DFT-HSE06 gives Sc$_2$La$_4$O$_9$ in P$\bar{3}$m1 a mean atomic volume of 14.6 Å3/atom.

HSE12s gives Hg$_2$Au$_2$YMg in P$\bar{3}$m1 a mean atomic volume of 21.5 Å3/atom.

DFT-r2SCAN predicts that Au$_3$In$_2$Sb$_5$ in R3m has a mean atomic volume of 31.3 Å3/atom.

DFT-r2SCAN predicts that Sr2Ga2Al2TeS7 in Cm (-1.2% uniaxial strain along [100]) has a mean atomic volume of 24.8 Å3/atom.